S on C's site next to interstitial C in 4H-SiC (space group P63mc) (4H polytype, charge +1, spin 1/2, on the hexagonal site of C, about C1 symmetry, nucleus: S with 4 Si at 2.14 to 2.20 Å, part of the defect, 2.68 Å from the atom with the most spin) was studied in r2SCAN on HSE06 geometries (remark: the isotropic part lacks core polarization), where its isotropic component of the sulfur-33 hyperfine interaction equals 23.8 MHz and its ³³S anisotropic hf interaction constant b (A_parallel = a_iso + 2b) equals 1.76 MHz. Within HSE06, S on N's site next to a vacancy of N in BN (space group F-43m) (charge +1, spin 1/2, about Cs symmetry, nucleus: S with 4 B at 1.79 to 1.87 Å, part of the defect, 2.95 Å from the atom with the most spin) (remark: a lower, rearranged state exists; the isotropic part lacks core polarization) is found to have an isotropic component of the sulfur-33 hyperfine interaction of 8.88 MHz and a ³³S anisotropic hf interaction constant b (A_parallel = a_iso + 2b) of 2.10 MHz. The S_O-Sn_Si associate in alpha-quartz SiO2 (space group P3221, No. 154) (charge +3, spin 1/2, about C1 symmetry, nucleus: S with 2 O at 1.55 Å, part of the defect and with the most spin) was studied in HSE06 (remark: the isotropic part lacks core polarization), where its isotropic component of the sulfur-33 hyperfine interaction equals 45.0 MHz and its ³³S anisotropic hf interaction constant b (A_parallel = a_iso + 2b) equals 82.8 MHz. Within PBEsol on HSE06 geometries, the O_As-S_As associate in cubic GaAs (charge +1, spin 1/2, about Cs symmetry, nucleus: S with 4 Ga at 2.44 to 2.50 Å, part of the defect, 2.5 Å from the atom with the most spin) (remark: this charge is never the stable one; the isotropic part lacks core polarization) is found to have an isotropic component of the sulfur-33 hyperfine interaction of 17.8 MHz and a ³³S anisotropic hf interaction constant b (A_parallel = a_iso + 2b) of 4.43 MHz. The S_N-Si_Al associate in wurtzite AlN (space group P63mc, No. 186) (charge +1, spin 1/2, about Cs symmetry, nucleus: S with 3 Al at 2.23 to 2.27 Å and 1 Si at 2.30 Å, part of the defect, 2.3 Å from the atom with the most spin) was studied in r2SCAN on HSE06 geometries (remark: the isotropic part lacks core polarization), where its isotropic component of the sulfur-33 hyperfine interaction equals 1.45 MHz and its ³³S anisotropic hf interaction constant b (A_parallel = a_iso + 2b) equals 0.31 MHz. The S_O-V_O associate in monoclinic HfO2 (charge -1, spin 1/2, on the O site with 3 Hf at a mean 2.08 Å and the O site with 3 Hf at a mean 2.08 Å, about C1 symmetry, nucleus: S with 4 Hf at 2.37 to 3.03 Å and 1 O at 2.72 Å, part of the defect, 2.37 Å from the atom with the most spin) was studied in PBEsol on HSE06 geometries (remark: this charge is never the stable one; the isotropic part lacks core polarization), where its isotropic component of the sulfur-33 hyperfine interaction equals -1.59 MHz and its ³³S anisotropic hf interaction constant b (A_parallel = a_iso + 2b) equals 1.03 MHz. Within DD-PBE0 on HSE06 geometries, N on O's site next to S on O's site in wurtzite ZnO (space group P63mc) (charge 0, spin 1/2, about Cs symmetry, nucleus: S with 4 Zn at 2.25 to 2.29 Å, part of the defect, 3.15 Å from the atom with the most spin) (remark: the isotropic part lacks core polarization) is found to have an isotropic component of the sulfur-33 hyperfine interaction of 19.8 MHz and a ³³S anisotropic hf interaction constant b (A_parallel = a_iso + 2b) of 12.3 MHz.